Simulation summary

DFT-r2SCAN predicts that europium oxyfluoride (EuOF) (P4/nmm) has a closest Eu–O contact distance of 2.30 angstrom and a closest Eu–F contact distance of 2.51 angstrom.
r²SCAN+rVV10 predicts that BaPd2Bi2 (I4/mmm) has a closest Pd–Bi contact distance of 2.74 angstrom and a closest Ba–Pd contact distance of 3.73 angstrom.
DFT-r2SCAN gives CaPd$_2$Ge (Cmcm) a closest Pd–Ge contact distance of 2.53 angstrom and a closest Ca–Ge contact distance of 2.93 angstrom.
DFT-r2SCAN gives Ca2Au3Zn2 (C2/m) a smallest zinc–zinc separation d$_{min}$ of 2.57 angstrom, a closest Au–Zn contact distance of 2.64 angstrom and a closest Ca–Au contact distance of 3.00 angstrom.
DFT-r2SCAN predicts that BaMgAgAs$_2$ (I$\bar{4}$m2) has a closest Ag–As contact distance of 2.69 angstrom, a closest Mg–As contact distance of 2.69 angstrom and a closest Ba–As contact distance of 3.49 angstrom.
DFT-r2SCAN predicts that Li$_4$Pa$_3$S$_8$ (C2) has a closest Li–S contact distance of 2.39 angstrom and a closest Pa–S contact distance of 2.73 angstrom.
DFT-r2SCAN predicts that Hf$_4$NbAl$_3$ (P4/mmm) has a closest Hf–Al contact distance of 2.90 angstrom and a closest Hf–Nb contact distance of 2.90 angstrom.
DFT-r2SCAN predicts that K$_2$FeIO$_6$ (Fm$\bar{3}$m) has a closest I–O contact distance of 1.89 angstrom, a closest Fe–O contact distance of 2.03 angstrom and a closest K–O contact distance of 2.77 angstrom.
r²SCAN+rVV10 gives C$_{16}$H$_{12}$N$_2$O$_4$S (P$\bar{1}$) a closest H–N contact distance of 1.03 angstrom, a closest C–H contact distance of 1.08 angstrom, a closest C–O contact distance of 1.22 angstrom, a closest C–N contact distance of 1.32 angstrom, a smallest carbon–carbon separation d$_{min}$ of 1.37 angstrom and a closest C–S contact distance of 1.70 angstrom.
DFT-r2SCAN gives Mg2CoB6 (Pbam) a smallest boron–boron separation d$_{min}$ of 1.68 angstrom, a closest Co–B contact distance of 2.16 angstrom and a closest Mg–B contact distance of 2.38 angstrom.
DFT-r2SCAN gives AuRhS$_2$ (C2/c) a closest Au–S contact distance of 2.33 angstrom and a closest Rh–S contact distance of 2.35 angstrom.
DFT-r2SCAN gives LaAg$_6$Al$_2$ (P4/mmm) a smallest aluminum–aluminum separation d$_{min}$ of 2.58 angstrom, a closest Ag–Al contact distance of 2.61 angstrom, a smallest silver–silver separation d$_{min}$ of 2.85 angstrom and a closest La–Al contact distance of 3.44 angstrom.
DFT-r2SCAN gives FeSn$_3$ (I4$_1$/acd) a smallest iron–iron separation d$_{min}$ of 2.55 angstrom and a closest Fe–Sn contact distance of 2.74 angstrom.
r²SCAN+rVV10 gives C11H8AgN5O3 (P-1) a closest C–H contact distance of 1.08 angstrom, a closest O–N contact distance of 1.24 angstrom, a smallest nitrogen–nitrogen separation d$_{min}$ of 1.29 angstrom, a closest C–N contact distance of 1.33 angstrom and a closest Ag–N contact distance of 2.21 angstrom.
r²SCAN+rVV10 gives Sr$_6$Bi$_2$AsP (P2$_1$/c) a closest Sr–P contact distance of 2.97 angstrom, a closest Sr–As contact distance of 3.02 angstrom and a closest Sr–Bi contact distance of 3.37 angstrom.
r²SCAN+rVV10 gives C2H10N2S4W (P212121) a closest N–H contact distance of 1.03 angstrom, a closest H–C contact distance of 1.09 angstrom and a closest W–S contact distance of 2.19 angstrom.
DFT-r2SCAN gives TiMnPd2 (I4/mmm) a closest Mn–Pd contact distance of 2.74 angstrom and a closest Ti–Pd contact distance of 2.74 angstrom.
r²SCAN+rVV10 gives Sr$_2$SnSe$_5$ (P2$_1$2$_1$2) a smallest selenium–selenium separation d$_{min}$ of 2.41 angstrom, a closest Sn–Se contact distance of 2.53 angstrom and a closest Sr–Se contact distance of 3.11 angstrom.
DFT-r2SCAN gives Ba$_7$Ca (Fm$\bar{3}$m) a smallest barium–barium separation d$_{min}$ of 4.48 angstrom and a closest Ba–Ca contact distance of 4.48 angstrom.
DFT-r2SCAN predicts that La2AuGa12 (P4/nbm) has a smallest gallium–gallium separation d$_{min}$ of 2.45 angstrom, a closest Au–Ga contact distance of 2.61 angstrom and a closest La–Ga contact distance of 3.30 angstrom.
DFT-r2SCAN predicts that WMn$_4$Al (F$\bar{4}$3m) has a smallest manganese–manganese separation d$_{min}$ of 2.36 angstrom, a closest Mn–Al contact distance of 2.79 angstrom and a closest W–Mn contact distance of 2.79 angstrom.
DFT-r2SCAN gives Zr$_4$VN$_4$ (I4/m) a closest Zr–N contact distance of 2.18 angstrom and a closest V–N contact distance of 2.19 angstrom.
r²SCAN+rVV10 predicts that Sb17S27 (P1) has a closest Sb–S contact distance of 2.34 angstrom.
DFT-r2SCAN gives Ho$_2$Zn$_{17}$ (P6$_3$/mmc) a smallest zinc–zinc separation d$_{min}$ of 2.50 angstrom and a closest Ho–Zn contact distance of 3.02 angstrom.